Simulation summary

| Compound | Symmetry | Method | Pressure coefficient of the band gap dE_g/dP [meV/GPa] | Calculated band gap volume deformation potential [eV] | Calculated volume deformation potential of the minimum direct band gap [eV] | d ln μ/d ln V of the magnetic moment μ | B [GPa] |
|---|---|---|---|---|---|---|---|
| Gd2OSeF2 | P63/m | r2SCAN meta-GGA | 37.3 | -3.46 | -3.46 | 0.01 | 92.6 |